When palladium impurity atoms dissolved in orthorhombic rhodium silicide (RhSi) [Pnma, #62] (Δμi ≤ 0 and vacancy E_f ≥ 0 as the only bounds on the rich limits, no limits from other compounds) is calculated with RPBE on r2SCAN geometries (remark: the same calculation in r2SCAN missed its lab check), the equilibrium Ea for Si-vacancy-assisted diffusion from the ground-state site, Rh-rich is 2.16 eV and the activation energy for Si-vacancy-mediated diffusion at equilibrium under Si-rich conditions, referenced to the most stable site is 6.90 eV.